Calculated properties

bare TiN(100), surface Ti atom (bonded to 5 N, and to C of the adsorbate; 0.1 Å above the adsorbate-free surface's top heavy atom) beside the adsorbed product of the step AlMe3 → AlMe2* + Me*, coverage 0.86 per nm² | r2SCAN ΔSCF on r2SCAN+rVV10 geometries (remark: its lab check passed, but had no case like this; the program warned about the relaxation's electronic state; the product may have lower forms) | Ti 2p3/2 chemical shift referenced to the substrate's own Ti 2p3/2 line: 0.39 eV | Ti 2p3/2 initial-state shift vs. the substrate line: 0.33 eV | Ti 2p3/2 final-state shift vs. the substrate line: 0.06 eV